Formula  Space group  System  Theory  Result  experiment
In2Mg3N4  #164  -  r2SCAN  theoretical density 5.04 g/cm³; formation energy with respect to competing phases 71 meV atom⁻¹; atomization energy per atom 3.72 eV atom⁻¹  -
Ge2TeI2  R-3m  -  r²SCAN+D4  theoretical density 5.44 g/cm³; formation energy with respect to competing phases 38 meV atom⁻¹  -
CaPdAs  I41md  -  PBEsol  theoretical density 5.87 g/cm³; density of states at the Fermi level 0.33 per eV per atom  -
InHgF4  #2  -  r2SCAN  theoretical density 6.09 g/cm³; formation energy with respect to competing phases 28 meV atom⁻¹; atomization energy per atom 3.36 eV atom⁻¹  -
Hf2Rh  Fd-3m  -  r2SCAN  theoretical density 13.12 g/cm³; formation energy with respect to competing phases -6 meV atom⁻¹; atomization energy per atom 6.69 eV atom⁻¹; density of states at the Fermi level 0.81 per eV per atom  -
NbS2ICl  #8  -  r²SCAN+rVV10  theoretical density 4.12 g/cm³; formation energy with respect to competing phases 28 meV atom⁻¹; atomization energy per atom 4.14 eV atom⁻¹  -
Ti2PbSrO6  #26  -  r2SCAN  theoretical density 6.59 g/cm³; formation energy with respect to competing phases 8 meV atom⁻¹; atomization energy per atom 6.09 eV atom⁻¹  -
YNiC  P42/mmc  -  r2SCAN  theoretical density 5.85 g/cm³; formation energy with respect to competing phases -36 meV atom⁻¹; atomization energy per atom 5.94 eV atom⁻¹; density of states at the Fermi level 0.36 per eV per atom  -
CaSr3Sb2O  #71  -  r2SCAN  theoretical density 4.57 g/cm³; formation energy with respect to competing phases 10 meV atom⁻¹; atomization energy per atom 4.05 eV atom⁻¹  -
LiRbS  #62  -  r2SCAN  theoretical density 2.58 g/cm³; formation energy with respect to competing phases 23 meV atom⁻¹; atomization energy per atom 3.13 eV atom⁻¹  -
PdCl2  #58  -  PBE  theoretical density 3.04 g/cm³; formation energy with respect to competing phases 26 meV atom⁻¹; atomization energy per atom 2.70 eV atom⁻¹  PdCl2 (phase not stated): density 4.08 g/cm³ (291 K), cohesive energy 2.83 eV per atom (heats of formation)
RbLiSn2O3  R-3c  -  r²SCAN+rVV10  theoretical density 4.65 g/cm³; formation energy with respect to competing phases 48 meV atom⁻¹; atomization energy per atom 4.23 eV atom⁻¹  -
SrKAs  #62  -  r²SCAN+rVV10  theoretical density 3.34 g/cm³; atomization energy per atom 2.99 eV atom⁻¹  -
Cr5O12  #148  -  r²SCAN+U  theoretical density 3.02 g/cm³; formation energy with respect to competing phases -7 meV atom⁻¹  -
CaMgS2  R-3m  no spin  r2SCAN  theoretical density 2.63 g/cm³; atomization energy per atom 4.47 eV atom⁻¹  -
RbGeBr3  #26  -  r²SCAN+rVV10  theoretical density 3.95 g/cm³; atomization energy per atom 3.04 eV atom⁻¹  -